| Crystal | Case | Functional | Remark | Result |
|---|---|---|---|---|
| Ge(OH)$_{3}$-NHGe(OH)$_{3}$ + H2O reaction (aq, Ge–N cleavage, cluster model of oxidized Ge nitride surface) | model with 3 extra explicit waters, reacting associatively in pure water | ωB97M-V/C-PCM//B3LYP-D4 | this method missed its lab check | Gibbs free energy barrier at 25 °C (largest rise from the reactants or any preceding minimum) 69.2 kJ mol⁻¹; log10 of the Eyring rate constant per bond (s⁻¹) in pure water at 25 °C 0.7 |
| splitting of the silicon model compound Si(SiH$_{3}$)$_{2}$(OH)-SiH$_{3}$ at the Si-Si bond by the F⁻ anion in water | associative pathway, 6 additional explicit waters, etchant concentration 1 mol/L | ωB97M-V/SMD//B3LYP-D4 | this method missed its lab check; rough, as its top isn't a saddle | Gibbs free energy barrier at 25 °C (largest rise from the reactants or any preceding minimum) 59.7 kJ mol⁻¹; log₁₀(k$_{TST}$/s⁻¹) per bond (25 °C, [etchant] = 1 M) 2.3; log_10 of the second-order transition-state theory rate constant per bond in M⁻¹ s⁻¹ (25 °C, dilute limit) 2.3 |
| SiF$_{3}$-OGe(OH)$_{3}$ + OH⁻ reaction (aqueous, Si-O cleavage, SiGe oxide cluster model) | associative alternative to the lowest reaction path identified, at 1 M etchant with 3 more explicit waters | ωB97M-V/SMD//B3LYP-D4 | this method missed its lab check | Gibbs free energy barrier at 25 °C (largest rise from the reactants or any preceding minimum) 86.7 kJ mol⁻¹ |
| the aqueous cleavage of the Si-O bond of Si(CH2SiH3)(OH)2-OSiH3 (a cluster model of a low-k film or a silane's monolayer) by water | 3 further explicit waters, in pure water, associative path | LC-ωPBE-D3(BJ)/SMD//B3LYP-D4 | this method missed its lab check | Gibbs free energy barrier at 25 °C (largest rise from the reactants or any preceding minimum) 102.1 kJ mol⁻¹; log10 of the Eyring rate constant per bond (s⁻¹) in pure water at 25 °C -5.1 |